Calculated properties

PET-OMat-S (machine-learned potential) run on In2ScAlN4 (space group #65) finished: formation energy per atom = -0.53 eV/atom
PET-MAD-S 1.6 (machine-learned potential) run on tricopper silicide (Cu3Si) (space group #123) finished: formation energy per atom = -0.03 eV/atom; vs experimental value: Cu3Si (phase not stated): formation enthalpy = -13.6 kJ/mol
OFR2 run on Ti3Te (space group Pm-3m) finished: formation energy per atom = -0.32 eV/atom
PET-OMat-S (machine-learned potential) run on RhNb (space group #123) finished: formation energy per atom = -0.39 eV/atom
DFT (LDA) run on MoTi2C2Si (space group #156) (remark: doubtful: it includes the strain energy of another functional's geometry) finished: formation energy per atom = -0.65 eV/atom
PET-OMat-S (machine-learned potential) run on AlCoIrZr (space group #216) finished: formation energy per atom = -0.74 eV/atom
DFT-HSE06 run on Cs2TeS2 (space group #36) finished: formation energy per atom = -0.91 eV/atom
DFT-HSE06 run on CuGeNO (space group Pmmn) finished: formation energy per atom = -0.22 eV/atom
DFT (LDA) run on Zr6BSi2 (space group #189) (remark: doubtful: it includes the strain energy of another functional's geometry) finished: formation energy per atom = -0.64 eV/atom
DFT-HSE06 run on PdCsRbC2 (space group #156) finished: formation energy per atom = -0.04 eV/atom
DFT-HSE06 run on CuTi2B2 (space group #127) (remark: doubtful: it includes the strain energy of another functional's geometry) finished: formation energy per atom = -0.62 eV/atom
DFT-PBEsol run on Rh2AlSi2 (space group P-3m1) finished: formation energy per atom = -0.75 eV/atom
DFT-r2SCAN run on SnZrS3Se (space group #12) finished: formation energy per atom = -1.05 eV/atom
BLYP run on MgRhAl (space group P-62m) finished: formation energy per atom = -0.75 eV/atom
DFT-PBEsol run on CdSn2Pb3Te6 (space group #12) finished: formation energy per atom = -0.32 eV/atom
DFT-PBEsol run on Al7InN5As2P (space group #6) finished: formation energy per atom = -0.61 eV/atom
WC run on Pd2GeSi (space group #99) finished: formation energy per atom = -0.48 eV/atom
PET-MAD-S 1.6+D3(BJ) (machine-learned potential) run on CdSrCs2Cl6 (space group #225) finished: formation energy per atom = -2.28 eV/atom
PET-MAD-S 1.6 (machine-learned potential) run on PdZr2N (space group #194) finished: formation energy per atom = -1.21 eV/atom
r²SCAN+rVV10 run on Zn4CdSSe4 (space group #119) finished: formation energy per atom = -0.83 eV/atom
LAK run on PtCoSi2 (space group #31) (remark: doubtful: it includes the strain energy of another functional's geometry) finished: formation energy per atom = -0.41 eV/atom
DFT-PBEsol run on AlInAsSb (space group #59) finished: formation energy per atom = 0.00 eV/atom
DFT-HSE06 run on InRh3Ca2 (space group #166) finished: formation energy per atom = -0.56 eV/atom
DFT-PBEsol run on AlCo3Ti2 (space group #65) finished: formation energy per atom = -0.51 eV/atom